First-principles data

With r²SCAN, we obtain for Mo3AlN5 (Pmm2) an atomic volume of 10.1 Å³/atom. Calculations on orthorhombic lanthanum dititanate (Cmc2_1) with r²SCAN yield a bulk modulus K of 141 GPa. With r²SCAN, we obtain for Mn3GeN (Cmcm) a G of 61 GPa and a Young's modulus of 146 GPa. Calculations on TiAg5S4 (P-1) with r2SCAN+rVV10 yield a mass per unit volume of 6.34 g/cc, a formation energy ΔE_cp relative to the most competing phases of 62 meV/atom, an energy of cohesion of 3.76 eV/atom and a D(E_F) of 0.25 per eV per atom. With r²SCAN, we obtain for FeCoSr4N4 (P2_1/m) a mass per unit volume of 4.71 g/cc, a formation energy ΔE_cp relative to the most competing phases of 39 meV/atom, an energy of cohesion of 4.28 eV/atom and a D(E_F) of 0.08 per eV per atom. Calculations on La2SbO5 (P21/c) with r2SCAN+rVV10 yield an enthalpy of formation of -2.99 eV/atom. With r2SCAN+U, we obtain for TcCu2O3 (C2/m) a total magnetic moment per atom of 0.00 μ_B/atom. With PBEsol, we obtain for Co2TaZr (Cmcm) an enthalpy of formation of -0.29 eV/atom.